Simulation summary

[ωB97X-D3(BJ)] gaseous CuCp2⁺, singlet, rearranged, cation of: bis(cyclopentadienyl)copper: Hirshfeld charge on the Cu atom = 0.52 e